Computed values

Compound, Space group, Case, Method, Remark, Result
Pca2₁ ZrO2 with 6.25% Ti on the cation sites, -, "(111) thin film, in-plane biaxial strain -3%, one Zr30Ti2O64 quasirandom supercell, homogeneous ferroelectric switching along the polar/spacer layer-exchange path", GGA-PBEsol, the same calculation in r2SCAN+rVV10 missed its lab check; real films switch at far lower fields, "homogeneous-switching coercive field from the path's steepest slope, forward 10.0 MV/cm; intrinsic coercive field for backward switching, from the steepest slope of the energy path 10.0 MV/cm"
the aqueous cleavage of the Al-O bond of AlF2(H2O)-OAl(OH)2(H2O) (a cluster model of Al2O3) by acid hydrolysis with H3O⁺, -, "3 further explicit waters, etchant at 1 mol/L, hydrolysis", PBE0-D3(BJ)/SMD//B3LYP-D4, "this method missed its lab check; the change with temperature is unreliable; the metal has fewer neighbors than in many solids, so may react far more easily than its film; the metal may hold too few waters; ωB97M-V's barriers on metals are below measured ones; forms with a further bridge, which can be much lower, were left out", "log₁₀(k_TST/s⁻¹) per bond (80 °C, [etchant] = 1 M) 5.3; log₁₀(k_TST/s⁻¹) per bond (160 °C, [etchant] = 1 M) 6.5"
β-Si3N4, -, "C substitutional on N, charge +1, on the N site with 3 Si at 1.73 Å, atom: Si with 3 N at 1.72 to 1.73 Å and 1 C at 1.90 Å, 1.9 Å from the defect", HSE06 ΔSCF on r2SCAN geometries, such values missed their lab check; the frozen core may make Si's shifts 10 to 20% too large, Si 2p XPS chemical shift relative to the defect-free host 0.26 eV
hfac* → CF3C(O)CC(CF3)O* + H* on the Ir(211) surface, -, hfac: hexafluoroacetylacetonate, harmonic transition-state theory on RPBE//rev-vdW-DF2, -, log10 of the rate constant of the forward reaction in s⁻¹ at 200 °C 6.7; log10 of the rate constant of the forward reaction in s⁻¹ at 300 °C 7.8; log10 of the rate constant of the forward reaction in s⁻¹ at 400 °C 8.6; log10 of the reverse reaction rate per site in s⁻¹ at unit coverages and 300 °C 3.5
dissociation of adsorbed CCHCHC into 2 adsorbed CHC on the Si-terminated NbSi2(10-12) surface, -, -, r2SCAN+rVV10//rev-vdW-DF2, not checked against measurements, reaction energy with each species adsorbed separately 0.05 eV
bilayer α-In2Se3 with AbBcA BaCcB stacking (tetrahedral sides facing away from each other), -, "P = 1 GPa along the layer normal, ABC notation starting at the bottom, uppercase for anion sites", HSE06 on r2SCAN+rVV10 geometries, "not checked against measurements; a layer's own planes slip at some shifts, so it may keep its form only by symmetry", calculated bandgap energy 1.32 eV
amorphous Ta2O5 with 4.7 OH per nm², -, "reaction Hf(OtBu)4 → Hf(OtBu)3* + OtBu* (Hf(OtBu)4 = tetrakis(tert-butoxo)hafnium), 1.27 nm² cell, gas at 10 Pa", transition-state theory on r2SCAN+rVV10, this method missed its lab check on sticking probabilities; crowded by its periodic images; one patch of a glass that a learned potential made; the slab has a lower form; with estimated vibrations, log10 of the prefactor of the reaction from the adsorbed state in s⁻¹ at 250 °C 10.6; decadic logarithm of the rate coefficient in s⁻¹ for reaction out of the adsorbed state at 250 °C 4.4
two-atom system of uncharged H and Cu in free space, -, "lowest-energy state found, zero impact parameter, as a function of c.m. collision energy", scalar-relativistic PBE0, not checked against measurements, r_min at 1 eV 0.986 Å; r_min at 3 eV 0.915 Å; r_min at 10 eV 0.773 Å; r_min at 30 eV 0.601 Å; r_min at 100 eV 0.4185 Å; r_min at 300 eV 0.2813 Å
interstitial H in amorphous In-Zn oxide (In:Zn = 1:5), -, mean over 9 sites with 2 Zn around the site, HSE, a learned potential made the glass; not checked against measurements; in r2SCAN it would probably ionise first at some sites; a larger cell would probably lower r2SCAN's barrier at some sites, "E_a,min of a single metal-to-metal H hop, q = -1 0.91 eV"
"Sb-doped β-Ga2O3 (C2/m, 2.5% of Ga sites substituted, 9.5×10²⁰ cm⁻³)", -, "periodically repeated neutral dopants, site with 6 O neighbors and point symmetry m, r2SCAN lattice constants of the pristine host, no SOC", LAK on r2SCAN geometries, not checked against measurements, calculated mean energy of the in-gap impurity band above the valence band maximum 2.43 eV; calculated offset from the valence band maximum to the bottom of the in-gap dopant band 2.24 eV; calculated energy above the VBM of the top of the impurity band in the bandgap 2.47 eV; in-gap impurity band filling 100 %; Sb site-projected character of the impurity band (IB) within the bandgap 35 %; contribution from the neighbours of Sb to the impurity band in the band gap 50 %
Hf0.5Zr0.5O2 in the tetragonal P42/nmc phase with 6.25% germanium substitution on the cation sublattice, -, "in-plane lattice fixed to the polar phase's (111) plane at +1% biaxial strain, most stable orientation of this phase, one Hf15Zr15Ge2O64 special quasirandom structure", HSE06 on r2SCAN+rVV10 geometries, "the same calculation in r2SCAN+rVV10 missed its lab check; the tetragonal cell is distorted, and is tetragonal only on average", energy above the polar Pca2_1 film 1.0 meV per formula unit
Ni5Al3, No. 65, "Ni-rich by 0.2 at.%, lattice parameter a smaller than b", PBEsol + dilute-defect thermodynamics, the same calculation in r2SCAN missed its lab check on diffusion in compounds; a lower path may exist; a lower form of the defect may exist, "Q_eff ∥ b (300 °C, Ni antisite-vacancy pair, formation + migration) 3.33 eV"
AlN, -, "complex formed by a Si substitutional on Al and the N self-interstitial, most stable configuration of each charge state", HSE, not checked against measurements, "ΔV_rel (q = +1, E_F = E_V) 7.3 Å^3; relaxation volume in charge state +1 with the Fermi level at the conduction band minimum 14.3 Å^3; strain derivative of the defect formation energy, dE_f/dε, for biaxial tension in the (001) plane, q = +1, E_F at the VBM -115 meV/%; lowest slope of formation energy vs. tensile strain among defect orientations, uniaxial stress along [100], charge +1, Fermi level at the valence band maximum -88 meV/%; upper limit over orientations of the formation energy vs. tensile strain slope, uniaxial stress along [100], charge +1, Fermi energy at the valence band edge 54 meV/%"
near-interface Si dangling bond with three O back-bonds at SiO2/Si-strained Si0.5Ge0.5(001), -, "3.6 Å into the amorphous SiO2 from interface 2, total charge 0, reaction: Si• + HF → Si-F + H", r2SCAN+rVV10, "one path at one site in one model; the released atom ends up bonded, not free; more than one step, with one saddle converged; not checked against measurements", E_TS relative to neutral DB + HF(g) 0.43 eV
otherwise H-covered diamond(111), -, "reaction C2H4(g) → C2H4* (addition to dangling bonds; one C atom bonds to each site) at two neighbouring top atoms (bare C and bare C), 0.88 nm² cell", ωB97M-V//r2SCAN+rVV10, not checked against measurements; a structure isn't fully relaxed; its electronic state is in doubt, product energy referenced to the separated reactants -4.55 eV
"m-Hf0.5Zr0.5O2 (-111) slab in vacuum (P21/c, 5 cation layers)", -, "4 H2O adsorbed on each side of the slab per 44 Å² cell, alternating Hf and Zr cation planes", PBEsol on r2SCAN+rVV10 geometries, the same calculation in r2SCAN+rVV10 missed its lab check, "γ_surf (mean of both faces, relative to the crystal and free H2O at 0 K) -0.51 J/m^2; energy of adsorption on the initially bare film, per H2O (negative when energetically favoured) -1.125 eV"
amorphous InGaZnO4 cooled from the melt at 270 K/ps, -, "Zn atom (bonded to 4 O; 3.84 Å from the defect) at an O vacancy holding two H (charge 0; as two H on metals; the missing O was bonded to 2 In and 2 Ga; nearest metals Ga at 1.8 Å, In at 2.1 Å, Ga at 2.4 Å, In at 2.5 Å and In at 3.6 Å)", LAK on r2SCAN geometries, such values missed their lab check; a learned potential made the glass, ⁶⁷Zn NQCC (C_Q) -19.6 MHz
GaN, -, "Li substitutional on Ga, charge 0, Cs but nearly C3v symmetry, atom: the defect's Li, with 4 N as neighbours", r²SCAN, -, largest principal self-force constant with all other atoms frozen 5.78 eV/Å²; self-force constant along the middle principal axis with the rest of the lattice frozen 3.94 eV/Å²; on-site force constant along the softest direction (all other atoms fixed) 2.63 eV/Å²
bond scission in a free FeCl(CO) molecule to form FeCl and CO, -, -, B2GP-PLYP-D3(BJ)//ωB97X-D3(BJ), not checked against measurements; spin-contaminated; a ground state's spin is unsure, ΔE_diss(0 K) 1.32 eV
BH2F adsorbed on Mo(110) precovered with 23.2 B per nm², -, 1.12 nm² cell, rev-vdW-DF2, a bond is so stretched that an adsorbate may be little more than its pieces, net adsorbate charge (Bader partitioning of the electron density) -0.29 e; adsorption-induced work function change 0.05 eV; highest harmonic vibrational frequency of the adsorbate 2520 1/cm
Ru(0001) surface with a monolayer of hydrogen adsorbed at fcc hollow sites, -, "surface Ru atom (bonded to 2 H and 9 Ru, and to O of the adsorbate; level with the adsorbate-free surface's top heavy atom; one of 3 alike) beside reacted RuO4 (turned into HO4Ru (with H from the slab, on Ru)), 0.99 nm⁻² coverage", r2SCAN+rVV10, other products may be lower, d_Ru-H 1.89 Å; d_min(Ru–Ru) 2.62 Å; largest bond length d(Ru–Ru) 2.74 Å; Ru–O(ads) bond length 2.16 Å
"O_Ta in TaSi2(10-12) (Si-terminated, site depth 4.2 Å)", -, O shifts off the site during geometry optimization, r2SCAN+rVV10 on rescaled rev-vdW-DF2 geometries, the same calculation in rev-vdW-DF2 missed its lab check on pure metals, formation energy of substitutional O on the Ta site relative to H2O(g) − H2(g) and Ta(s) 4.21 eV
"Al2O3 (amorphous, 7.2 surface OH per nm²)", -, "C atom (bonded to 2 H, C and Al; C-C 1.54 Å, C-Al 1.99 Å; one of 2 alike) of intact adsorbed AlEt3, 0.90 nm⁻² coverage", r2SCAN on r2SCAN+rVV10 geometries, "one small patch, and a learned potential made the glass; the surface is metastable, as it has a lower form", ground-state partial charge on C from Bader analysis -0.60 e; Bader charge of C with the core hole (hole charge included) -1.27 e; Bader electron gain ΔN of the adsorbate in response to core ionization (overestimates the transferred charge) 0.08
gas-phase ion-pair formation e⁻ + SnMeBr2 → SnBr2⁻ + CH3⁺ + e⁻, -, -, CCSD(T)//ωB97X-D3(BJ), not checked against measurements, thermochemical threshold E_th(0 K) 9.06 eV